* RbLiGeF6 (space group P312): GGA-PBEsol elastic constant C33 47.60 GPa, elastic constant C44 15.24 GPa, Poisson's ratio (Hill average) 0.295, longitudinal speed of sound in a polycrystal 3.817 km/s, transverse speed of sound in a polycrystal 2.056 km/s, elastic Debye temperature 274.4 K
* Ta<sub>4</sub>Mo<sub>2</sub>C<sub>3</sub> (space group No. 156), cell parameters taken from Ta<sub>4</sub>Cr<sub>2</sub>C<sub>3</sub>: HSE elastic constant C33 700.6 GPa, elastic constant C44 183.0 GPa, Poisson's ratio (Hill average) 0.283, longitudinal speed of sound in a polycrystal 6.697 km/s, transverse speed of sound in a polycrystal 3.687 km/s, elastic Debye temperature 529.5 K
* TiPd<sub>5</sub>Si (space group No. 123): optB88-vdW elastic constant C33 262.4 GPa, elastic constant C44 70.95 GPa, Poisson's ratio (Hill average) 0.323, longitudinal speed of sound in a polycrystal 5.322 km/s, transverse speed of sound in a polycrystal 2.721 km/s, elastic Debye temperature 364.9 K
* ordered Ba<sub>0.75</sub>Ca<sub>0.25</sub>S (space group No. 123): HSE elastic constant C33 100.8 GPa, elastic constant C44 21.35 GPa, Poisson's ratio (Hill average) 0.251, longitudinal speed of sound in a polycrystal 4.602 km/s, transverse speed of sound in a polycrystal 2.654 km/s, elastic Debye temperature 280.1 K
* TaPd<sub>8</sub> (space group No. 139): GGA-PBEsol elastic constant C33 272.5 GPa, elastic constant C44 109.6 GPa, Poisson's ratio (Hill average) 0.343, longitudinal speed of sound in a polycrystal 4.945 km/s, transverse speed of sound in a polycrystal 2.417 km/s, elastic Debye temperature 329.9 K
* Hf2OsAl3 (space group P63/mmc): r²SCAN elastic constant C33 320.6 GPa, elastic constant C44 125.0 GPa, Poisson's ratio (Hill average) 0.237, longitudinal speed of sound in a polycrystal 5.423 km/s, transverse speed of sound in a polycrystal 3.185 km/s, elastic Debye temperature 411.5 K
* BaZnBiH (space group No. 156): r²SCAN elastic constant C33 56.61 GPa, elastic constant C44 30.15 GPa, Poisson's ratio (Hill average) 0.213, longitudinal speed of sound in a polycrystal 3.382 km/s, transverse speed of sound in a polycrystal 2.042 km/s, elastic Debye temperature 230.6 K
* SrCuGe (space group P63/mmc): HSEsol elastic constant C33 93.13 GPa, elastic constant C44 32.21 GPa, Poisson's ratio (Hill average) 0.392, longitudinal speed of sound in a polycrystal 3.770 km/s, transverse speed of sound in a polycrystal 1.587 km/s, elastic Debye temperature 187.9 K